DFT results

Boltzmann equation in r²SCAN+rVV10 run on VFe2Se3 in P21/m (remark: without scattering by spins) finished: lattice thermal conductivity anisotropy ratio κ_max/κ_min at 300 K (BTE, r2SCAN) = 6.64, lattice thermal conductivity along the least conductive direction at 300 K (BTE, r2SCAN) = 1.29 W/m-K, mean phonon thermal conductivity κ_ph at 300 K calculated using r2SCAN with van der Waals corrections = 5.7 W/m-K